Calculated properties

- gaseous Mn(OH)2, name: dihydroxomanganese: G0W0@ωB97X-D3(BJ)//ωB97X-D3(BJ) (remark: not checked against measurements) binding energy of occupied level 13 (counted from the highest, with levels of like energy grouped) 16.9 eV, binding energy of occupied level 14 (counted from the highest, with levels of like energy grouped) 29.7 eV
- gaseous LaCl2(NHtBu), name: (tert-butylamido)dichlorolanthanum: G0W0@ωB97X-D3(BJ)//ωB97X-D3(BJ) (remark: not checked against measurements) binding energy of occupied level 13 (counted from the highest, with levels of like energy grouped) 16.2 eV, binding energy of occupied level 14 (counted from the highest, with levels of like energy grouped) 18.5 eV, binding energy of occupied level 15 (counted from the highest, with levels of like energy grouped) 22.7 eV, binding energy of occupied level 16 (counted from the highest, with levels of like energy grouped) 22.7 eV, binding energy of occupied level 17 (counted from the highest, with levels of like energy grouped) 23.3 eV, binding energy of occupied level 18 (counted from the highest, with levels of like energy grouped) 23.4 eV